Calculations on Rh substituting for W in WP2 (C2/m) (1 in 12) with HSE yield a ΔE<sub>sub</sub> of 0.05 eV.
With SevenNet-0+D3(BJ) (machine-learned potential), we obtain for Bi substituting for Ba (site 1 of 2) in BaTiO3 (C2221) (1 in 6) a ΔE<sub>sub</sub> of 4.79 eV.
With r²SCAN, we obtain for Hg substituting for Ga (Hg<sub>Ga</sub>) in chalcopyrite silver gallium ditelluride (1 of 8 replaced) a ΔE<sub>sub</sub> of 1.15 eV.
With HSE06+D3(BJ), we obtain for In substituting for Sn (In<sub>Sn</sub>) (site 2 of 3) in HfSn<sub>3</sub>S<sub>8</sub> (No. 6) (1 of 6 replaced) (remark: doubtful: it includes the strain energy of another functional's geometry) a ΔE<sub>sub</sub> of 1.02 eV.
Calculations on Ag substituting for Sn (Ag<sub>Sn</sub>) in zinc tin antimonide (ZnSnSb<sub>2</sub>) (No. 122) (1 of 8 replaced) with HSE (remark: doubtful: it includes the strain energy of another functional's geometry) yield a ΔE<sub>sub</sub> of 1.83 eV.
With MACE-MPA-0 (machine-learned potential), we obtain for Sb substituting for Al (Sb<sub>Al</sub>) (site 3 of 3) in RuAl<sub>6</sub> (No. 63) (1 of 24 replaced) a ΔE<sub>sub</sub> of 1.30 eV.
Calculations on Li substituting for Ag (Li<sub>Ag</sub>) (next to 2 Ag and 10 Au) in Au<sub>13</sub>Ag<sub>3</sub> (No. 38) (1 of 6 replaced) with GGA-PBEsol yield a ΔE<sub>sub</sub> of -1.10 eV.
Calculations on Ge substituting for As (Ge<sub>As</sub>) (6-fold site) in Zn<sub>4</sub>As<sub>2</sub>Se (No. 63) (1 of 8 replaced) with r2SCAN+rVV10+SOC (remark: doubtful: it includes the strain energy of another functional's geometry) yield a ΔE<sub>sub</sub> of 1.44 eV.